First-principles data

Compound, Symmetry, System, Theory, Result
InBi2Te, P-1, -, PBEsol, "near-Fermi-level density of states (DOS, window half-width ≈ 0.4 eV) 0.320 states/eV per atom"
MgZnSi2Sb3P, P1, -1.6% uniaxial strain along [001], PBEsol, cell volume per atom 25.7 A^3/atom
AuNiO2, R-3m, -, PBEsol, "near-Fermi-level density of states (DOS, window half-width ≈ 0.2 eV) 0.535 states/eV per atom; average vF 2.830 10⁵ m/s; spin polarization ratio near the Fermi energy 61.91 %; maximum local spin moment 0.704 μ_B"
Mg2STe, I-42d, -, r2SCAN, density 3.135 g cm⁻³; average nearest-neighbour interatomic distance 2.549 Å; a-axis lattice constant 6.066 Å; length of lattice vector c 11.99 Å; shortest Mg–X distance (X any atom) 2.473 Å
SnSi2Ge2, Cm, at 1 GPa, HSE06, theoretical smallest direct gap 1.045 eV
TaNb3SbN3, Cm, -, r2SCAN, "near-Fermi-level density of states (DOS, window half-width ≈ 0.2 eV) 0.256 states/eV per atom"
BeGePAs, I212121, -, PET-OMAD-S (machine-learned potential), "shear modulus (VRH average) 51.31 GPa; modulus of elasticity (Hill average) 126.2 GPa; Hill-averaged Poisson ratio 0.229; speed of sound (longitudinal, polycrystalline) 5.872 km/s; transverse acoustic velocity vT in polycrystalline form 3.480 km/s; ΘD (elastic) 434.8 K"
CdGaAsTe, R3m, -, PBEsol, cell volume per atom 27.9 A^3/atom